Simulation summary

When H in an interstitial position adjacent to a Hf dopant on a La site in hexagonal lanthanum(III) oxide (charge -1, spin 1/2, about Cs symmetry, nucleus: La with 7 O at 2.32 to 2.79 Å, 3.86 Å from the atom with the most spin, mean of 2 alike) is calculated with DD-PBE0 on HSE06 geometries (remark: hardly checked against measurements for such a metal; a lower, rearranged state exists; the cell is far too small for this state; the orbital term is left out, and may be large; the isotropic part lacks core polarization), the isotropic ¹³⁹La hyperfine coupling a is 21.4 MHz and the axial ¹³⁹La hyperfine coupling b (A∥ = a + 2b) is -0.39 MHz.